Simulation summary

Task: estimate the LAK result for a neutral Al_Pt center in CaF2-type platinum dialuminide (48-atom supercell, Al-rich conditions) (remark: doubtful: it includes the strain energy of another functional's geometry).
Answer: energy of formation 0.06 eV

Q: What does PET-OMat-S (machine-learned potential) give for a neutral V_Rb center in NaCl-type rubidium bromide (32-atom supercell, Br-rich conditions)?
A: The energy of formation is -0.81 eV.

Task: estimate the PET-OMat-S+D3(BJ) (machine-learned potential) result for a neutral P vacancy (site 1 of 2) in Al4P3Sb in Amm2 (32-atom cell, from the pure elements).
Answer: energy of formation 3.09 eV

Q: What does PET-MAD-S 1.6 (machine-learned potential) give for a neutral N_C center (site 1 of 2) in Zr4C3N in R-3m, rhombohedral (32-atom supercell, referenced to the pure elements)?
A: The energy of formation is -1.98 eV.

Task: estimate the LDA result for a neutral V_Se center (next to 1 Mo and 2 Ti) in TiMo3S4Se4 in Pmm2, orthorhombic (24-atom supercell, referenced to the pure elements) (remark: doubtful: it includes the strain energy of another functional's geometry).
Answer: energy of formation 1.95 eV

Q: What does PBEsol give for a neutral S vacancy in SnSiS2Se2 in C2 (under +3% of biaxial strain in the (001) plane ({110} on the underlying tetragonal axes), 30-atom cell, from the pure elements)?
A: The energy of formation is 1.63 eV.

Task: estimate the PBEsol result for a neutral As vacancy (next to 3 Ag and 6 Ca) in Ca3Ag3PAs2 in P3 (27-atom cell, from the pure elements).
Answer: energy of formation 3.38 eV

Q: What does PBE give for a neutral V_Ag center in Cu3Au-type Ag3Au (32-atom supercell, Au-rich conditions) (remark: doubtful)?
A: The energy of formation is 0.68 eV.